With HSE, we obtain for InGa5As3Sb3 (P3m1) (+2.4% biaxial strain in the (0001) plane, other dimensions held) a strain-induced change in total energy of 13.29 meV atom⁻¹ and an average in-plane normal stress (+ tensile, − compressive) of 3.437 GPa. Calculations on rhombohedral GeBi2Te4 (R-3m, rhombohedral) (-1.5% strain along [0001], no Poisson relaxation) with GFN1-xTB (tight binding) yield a strain-induced change in total energy of 1.689 meV atom⁻¹ and a stress along the uniaxial loading direction (positive for tension) of -1.321 GPa. With GGA-PBEsol, we obtain for rhombohedral Lu2OSeF2 (R-3m, rhombohedral) ((11-20) biaxial strain, ε = +2%) a strain-induced change in total energy of 6.537 meV atom⁻¹ and an average in-plane normal stress (+ tensile, − compressive) of 3.419 GPa. Calculations on rhombohedral Zn3CdSe4 (R3m, rhombohedral) ((11-20) biaxial strain, ε = -1.2%) with r²SCAN+D3(BJ) yield a strain-induced change in total energy of 2.396 meV atom⁻¹ and an average in-plane normal stress (+ tensile, − compressive) of -1.351 GPa. Calculations on rock-salt InSe (Fm-3m) (+3% uniaxial strain along [001], other dimensions held) with PET-OMAD-S (machine-learned potential) yield a strain-induced change in total energy of 5.162 meV atom⁻¹ and a stress along the uniaxial loading direction (positive for tension) of 2.073 GPa. Calculations on tetragonal GaCu2BTe4 (I-4, tetragonal) (ε_[100] = +0.5%, uniaxial) with SevenNet-l3i5+D3(BJ) (machine-learned potential) yield a strain-induced change in total energy of 0.056 meV atom⁻¹ and a stress along the uniaxial loading direction (positive for tension) of 0.183 GPa. With GGA-PBEsol, we obtain for zincblende BP (F-43m, cubic) (+1.5% shear deformation between [001] and [110]) a strain-induced change in total energy of 1.521 meV atom⁻¹ and a shear component of the stress tensor of 2.822 GPa. Calculations on HgTe (F-43m) (-1.5% uniaxial strain along [110], other dimensions held) with TM yield a strain-induced change in total energy of 1.405 meV atom⁻¹ and a stress along the uniaxial loading direction (positive for tension) of -0.879 GPa. Calculations on rhombohedral AlGaP2 (R3m, rhombohedral) ((0001) biaxial strain, ε = -0.75%) with N12 yield a strain-induced change in total energy of 1.575 meV atom⁻¹ and an average in-plane normal stress (+ tensile, − compressive) of -1.573 GPa. With CHGNet 0.3.0 (machine-learned potential), we obtain for orthorhombic BaSi6N8O (Imm2, orthorhombic) ((001) biaxial strain, ε = -3.6%) a strain-induced change in total energy of 32.17 meV atom⁻¹ and an average in-plane normal stress (+ tensile, − compressive) of -12.11 GPa. With r²SCAN, we obtain for rhombohedral CaHOF (R3m, rhombohedral) ((0001) biaxial strain, ε = -0.8%) a strain-induced change in total energy of 0.721 meV atom⁻¹ and an average in-plane normal stress (+ tensile, − compressive) of -1.065 GPa. With GGA-PBEsol, we obtain for 15R-ZnS (R3m, rhombohedral) (ε_[1-100] = -1.5%, uniaxial) a strain-induced change in total energy of 1.273 meV atom⁻¹ and a stress along the uniaxial loading direction (positive for tension) of -1.403 GPa.